Computed values

orthorhombic SrF<sub>2</sub> (strontium fluoride) (Pnma, No. 62), (001) surface plane, 11.1 Å thin film | PBE0@PBE | electron affinity χ 0.6 eV
α-platinum dioxide (P-3m1, No. 164), 2D form, 2 layers thick | r2SCAN+D3(BJ) | electron affinity χ 5.5 eV
monoclinic ordered Hf<sub>0.5</sub>Zr<sub>0.5</sub>S<sub>2</sub> (P2/m, No. 10), 2D form, 3 layers thick | PBEsol | electron affinity χ 5.4 eV
wurtzite indium antimonide, (11-20) surface plane, 9.4 Å thin film | HSE06 | electron affinity χ 3.6 eV; vs lab value: InSb (zincblende, F-43m): electron affinity = 4.59 eV (298 K)
ordered Zr<sub>0.5</sub>Ti<sub>0.5</sub>O<sub>2</sub>, (001)-oriented film, ~8 Å slab cut parallel to {001} of the tetragonal parent structure, with S occupying the outermost O sites | PBEsol | electron affinity χ 5.5 eV
monoclinic MgSnO<sub>2</sub> (P2<sub>1</sub>/m, No. 11), (010) surface plane, 3.5 Å thin film | PBEsol | electron affinity χ 3.0 eV
rhombohedral PbSnS<sub>2</sub> (R-3m, No. 166), (10-10) surface plane, 5.9 Å thin film | HSE06@PBE | electron affinity χ 3.8 eV
wulfenite (PbMoO4) (I41/a), (001) surface, 6.2 Å film | HSE06@PBE | electron affinity χ 3.5 eV